First-principles data

| Compound | Symmetry | Theory | Remark | εs |
|---|---|---|---|---|
| tetragonal VCu2LiS4 | P-42m | DFT (LDA) | doubtful | 7 |